DFT results

| Crystal | Symmetry | Method | Result |
|---|---|---|---|
| In₂Co | Fddd, no. 70 | PBE | enthalpy of formation 0.03 eV atom⁻¹ |
| Al₂BeS₄ | Fd-3m, no. 227 | r2SCAN | enthalpy of formation -1.23 eV atom⁻¹ |
| RuMnF₅ | C2/c, no. 15 | r2SCAN | total magnetic moment per atom 0.00 μB per atom |
| MoVCoO₆ | P-42₁m, no. 113 | r2SCAN | total magnetic moment per atom 0.44 μB per atom |